Simulation summary

1. triclinic Cu₂TiCl₆ (#2): r2SCAN+rVV10 shear modulus 15 GPa, Young's modulus 38 GPa
2. orthorhombic Sb₂Se₃: r2SCAN+rVV10 shear modulus 14 GPa, Young's modulus 36 GPa